DFT results

Formula, Symmetry, System, Theory, Remark, Result
diamond cubic Si, Fd-3m, "Pt on Si's site next to interstitial F, charge 0, C1 but nearly Cs symmetry", HSE06 at r²SCAN's lattice, -, minimum F-Si bond distance at the defect in the 64-site cell with one k-point 1.720 Å
a-HfO2 (6.7 OH/nm²), -, "reaction aniline → aniline* (which only swaps a proton with the surface), 1.19 nm² cell, gas at 10 Pa", transition-state theory on optB88-vdW//r²SCAN+rVV10, "r2SCAN+rVV10 missed its lab check on sticking probabilities; one patch of a glass that a learned potential made; other bonds change too; the saddle may be that of another motion; the step only swaps a proton, and leaves the molecule whole; with estimated vibrations", base-10 logarithm of the reverse rate coefficient in s⁻¹ at 250 °C 1.7